At the r2SCAN level, wolframite NiWO$_4$(010) (on: cation) shows an energy change upon CO adsorption on a metal or metalloid ion of -0.67 eV, an energy change upon H$_2$O adsorption on a metal or metalloid ion of -0.99 eV and a ΔΔE_ads(CO − H$_2$O) at a metal/metalloid ion site of 0.31 eV.

At the r2SCAN+U level, Ra$_2$CeOsO$_6$(100) [Fm$\bar{3}$m, no. 225] (on: cation) shows an energy change upon CO adsorption on a metal or metalloid ion of -1.25 eV, an energy change upon H$_2$O adsorption on a metal or metalloid ion of -0.81 eV and a ΔΔE_ads(CO − H$_2$O) at a metal/metalloid ion site of -0.44 eV.

According to r2SCAN+U, the (130) surface of CaTi2O4 [Cmcm] (on: cation) has an energy change upon CO adsorption on a metal or metalloid ion of -0.72 eV, an energy change upon H$_2$O adsorption on a metal or metalloid ion of -0.82 eV and a ΔΔE_ads(CO − H$_2$O) at a metal/metalloid ion site of 0.10 eV.